Calculated properties

Compound, Space group, Case, Functional, Remark, Energy of formation [eV per atom]
orthorhombic La₂Y₂GePTe₂, Cmm2, "SL with (m, n) = (2, 2)", r²SCAN+SOC, doubtful: it includes the strain energy of another functional's geometry, -1.54